Calculated properties

At the r2SCAN+rVV10 level, rhombohedral HfLuN2Br (space group R-3m) shows a computed band gap of 1.54 eV. At the r2SCAN level, trigonal intermetallic NiAuAl3 (space group P3m1) shows a computed band gap of 0.00 eV.